triclinic SrMgCr(PO4)2 (P-1, triclinic), at 300 K
functional: r²SCAN+U
median lifetime of the phonons responsible for heat conduction: 4.4 ps

orthorhombic BiMn2O2(PO4) (Pnma, orthorhombic), at 300 K
functional: r²SCAN+U
median heat-carrier lifetime in the least thermally conductive direction: 12 ps

triclinic Mo2Si4O7(PO4)4 (P-1, triclinic), at 300 K
functional: r²SCAN+U
median phonon scattering time for heat-carrying modes in the direction of best heat conduction: 0.97 ps

triclinic Ti2O(PO4)2 (P-1, triclinic), at 300 K
functional: r2SCAN meta-GGA
median heat-carrier lifetime in the least thermally conductive direction: 3.3 ps

LaTa3O9 (Pnma), at 300 K
functional: r2SCAN meta-GGA
median phonon scattering time for heat-carrying modes in the direction of best heat conduction: 1.6 ps

triclinic CuB2S4O16 (P-1, triclinic), at 300 K
functional: r2SCAN meta-GGA
median phonon scattering time for heat-carrying modes in the direction of best heat conduction: 3.2 ps

triclinic V2Te2O7F2 (P-1, triclinic), at 300 K
functional: r²SCAN+U+rVV10
median phonon scattering time for heat-carrying modes in the direction of best heat conduction: 5.8 ps

trigonal Na2SO3 (P-3, trigonal), at 300 K
functional: r2SCAN meta-GGA
median lifetime of the phonons responsible for heat conduction: 1.6 ps

strontium sulfoapatite (Sr10(PO4)6S), at 300 K
functional: r2SCAN meta-GGA
median lifetime of the phonons responsible for heat conduction: 3.4 ps

hexagonal Sc2(SeO3)3 (P63/m, hexagonal), at 300 K
functional: r2SCAN meta-GGA
median phonon scattering time for heat-carrying modes in the direction of best heat conduction: 4.6 ps

K2MgRuH6 (P-3m1), at 300 K
functional: r2SCAN meta-GGA
median lifetime of the phonons responsible for heat conduction: 6.0 ps

monoclinic RbAu(SeO4)2 (C2/m, monoclinic), at 300 K
functional: r2SCAN meta-GGA
median phonon scattering time for heat-carrying modes in the direction of best heat conduction: 1.9 ps

alpha-Cu2P2O7 (C2/c, monoclinic), at 300 K
functional: r2SCAN meta-GGA
median phonon scattering time for heat-carrying modes in the direction of best heat conduction: 3.6 ps

CuP2O6 (C2/c), at 300 K
functional: r2SCAN meta-GGA
median phonon scattering time for heat-carrying modes in the direction of best heat conduction: 2.1 ps

CuSeO4 (P-1), at 300 K
functional: r2SCAN meta-GGA
median heat-carrier lifetime in the least thermally conductive direction: 4.8 ps

triclinic MoO(SO4) (P-1, triclinic), at 300 K
functional: r²SCAN+U
median heat-carrier lifetime in the least thermally conductive direction: 9.0 ps